| formula | symmetry | method | volume per atom [Å3/atom] |
|---|---|---|---|
| Ti8In | I4/mmm | PET-MAD-S 1.6 (machine-learned potential) | 17.7 |